Calculated properties

| Compound | Symmetry | Functional | Remark | Calculated band gap [eV] | lab value |
|---|---|---|---|---|---|
| As2LaLi3 | R-3m, rhombohedral | HSE | - | 0.95 | - |
| CaIn2S4 | Cccm | r²SCAN | - | 2.61 | CaIn2S4 (Fd-3m): band gap = 1.98 eV |
| AsK3Te3 | P213, cubic | HSE | - | 2.18 | - |
| AgHgITe | Pmma, orthorhombic | HSE06+D3 | - | 2.09 | - |
| BaGe3O9Sn | P-6c2, hexagonal | HSE | - | 4.83 | - |
| CuMo7N32TcZn23 | Cm, monoclinic | r2SCANh | - | 1.60 | - |
| LiCuCdGeS4 | I-4 | HSEsol | - | 2.56 | - |
| Sr3InN3 | P63/m | HSE | - | 1.16 | - |
| Zn2Ti3O8 | Pmn21 | r²SCAN | - | 2.66 | - |
| AlF3KO3Ta | Ima2, orthorhombic | r²SCAN | - | 5.38 | - |
| As4CdIn4Se | R3m, rhombohedral | HSE | - | 0.44 | - |
| O2Si | R-3m, rhombohedral | HSE | - | 7.11 | O2Si (phase not stated): band gap = 9.0 eV (indirect) |
| La4O11Ta2 | P42/n, tetragonal | HSE | - | 5.37 | - |
| AlBiO6W | P21/c, monoclinic | DD-r2SCANH with spin-orbit coupling | - | 4.20 | - |
| FIn2NO | Ibca, orthorhombic | HSE | - | 1.57 | - |
| In2S4Zn | I-4, tetragonal | HSE | - | 2.66 | In2S4Zn (phase not stated): optical gap = 2.43 eV (powder, direct, hydrothermal microspheres, UV-Vis DRS Tauc plot) |
| RbLaZnTe3 | C2/m | r²SCAN | - | 1.97 | - |
| HfMg3N6O3Ti5 | C2/m, monoclinic | r²SCAN | - | 0.00 | - |
| BiIrSb | P21/c, monoclinic | HSE | - | 0.23 | - |
| Cs2Mg2SiSe | Pmma | r2SCAN+rVV10 | - | 0.72 | - |
| Ag2Hg2S4SeSi | P1, triclinic | G0W0 with spin-orbit coupling | - | 1.40 | - |
| ordered Cu2Se0.375S0.625 | P1, triclinic | HSE | - | 0.61 | - |
| CaFeLaMgO6 | Pc, monoclinic | HSE | - | 2.64 | - |
| AuDyS2 | R-3m, rhombohedral | HSE | 4f levels left out | 2.80 | - |
| Hf7TeO16 | C2 | r²SCAN | - | 4.28 | - |
| SrLu5Al5SiO18 | P21 | HSE | - | 7.48 | - |
| P2S2Zr3 | Cmmm, orthorhombic | r²SCAN | - | 0.00 | - |
| Bi5Ir3Mo12O48 | R3, rhombohedral | HSE | - | 2.93 | - |
| AlCu7V6 | C2/m, monoclinic | HSE | - | 0.00 | - |
| NaNbO3 | Fddd, orthorhombic | HSE | - | 5.15 | NaNbO3 (Pbcm): band gap = 3.48 eV |
| Ba3NdInO6 | R-3c | HSE | 4f levels left out | 4.65 | - |
| Ir2K6O9 | Cmcm, orthorhombic | r²SCAN | - | 0.48 | - |